Crystal & Symmetry & Case & Functional & Remark & Result \\
\hline
amorphous HfO2 on an amorphous InGa3Zn2O8 substrate & - & Ga vacancy with added 2 H (charge +2; spin moment 1 μB; 2.3 Å into the amorphous InGa3Zn2O8 from the interface; nearest its centre are In at 1.5 Å, O at 1.7 Å and O at 1.9 Å) in a stack & PBEsol on HSE06 geometries & atoms' shifts narrowly missed their lab check; one small model of the interface; includes a wider rearrangement of the stack; an unsure alignment; atoms move off their sites; the passivant doesn't stay bonded at the defect & defect-induced O 1s core-level binding energy shift (initial-state approximation, single atom at 2.9 Å from the defect centre, higher-valued of 2 groups there) 0.07 eV; defect-induced initial-state O 1s core-level shift for one atom 3.3 Å from the defect center 0.13 eV; defect-induced initial-state O 1s core-level shift for one atom 3.6 Å from the defect center 2.85 eV; defect-induced initial-state O 1s core-level shift for one atom 3.7 Å from the defect center 0.25 eV; defect-induced initial-state Zn 2p core-level shift for one atom 4.0 Å from the defect center 0.18 eV; defect-induced initial-state Ga 2p core-level shift for one atom 4.2 Å from the defect center -0.10 eV \\
rhombohedral Bi2Se3 & R-3m & H_i defect & DD-RSH-CAM & a lower state may be missing; this method missed its lab check & highest stable charge q 1 e; lowest thermodynamically stable charge state 0.00 e \\
product complex of the gas-phase protolysis Ir(hfac)(CO)2 + CH3OH → Ir(CH3O)(CO)2 + Hhfac & - & singlet; Hhfac: hexafluoroacetylacetone (enol), hfac: hexafluoroacetylacetonate & PBE0-D3(BJ)//ωB97X-D3(BJ) & not checked against measurements & enthalpy relative to the separated reactants at 298 K 74.0 kJ mol⁻¹ \\
amorphous In-Ga-Zn oxide (In:Ga:Zn = 1:1:2) & - & O atom (of a hydroxyl; neighbours Zn at 1.97 Å (which has 4 O), Zn at 2.00 Å (4 O), Zn at 2.38 Å (4 O); H at 0.982 Å; 0.98 Å from the defect) at interstitial H (charge +1; as a hydroxyl; nearest metals Zn at 2.3 Å, Zn at 2.4 Å, Ga at 2.8 Å, Zn at 3.1 Å and Ga at 3.2 Å) & r2SCAN meta-GGA & such values missed their lab check; a learned potential made the glass & nuclear quadrupole coupling constant C_Q of ¹⁷O 5.44 MHz; electric-field-gradient (EFG) asymmetry η 0.66 \\